Simulation summary

Calculations on W3ZrS7Te in P3m1 with EV93 yield a calculated energy band gap of 0.00 eV.

With PBEsol+D3(BJ), we obtain for C14H14N4O6 in P-1 (-1.5% uniaxial strain parallel to [100]) a calculated energy band gap of 1.78 eV.

Calculations on Pt8Ge in I4/mmm with PBEsol yield a calculated energy band gap of 0.00 eV.

Calculations on ordered Ta0.25Nb0.75As0.25P0.75 in Cm (at 15 gigapascals) with PBEsol yield a calculated energy band gap of 0.00 eV.

With HSE06, we obtain for NiGeS3 in P-31m a calculated energy band gap of 0.00 eV.

Calculations on AuCd2InS4 in I-42m with revM06 yield a calculated energy band gap of 2.54 eV.

With optB88-vdW, we obtain for Ti2Mo2CN in Imm2 (biaxially strained by -3% in the (100) plane) a calculated energy band gap of 0.00 eV.

With HSE06+D3(BJ), we obtain for borane trimethylamine complex (C3H12BN) in R3m a calculated energy band gap of 8.00 eV.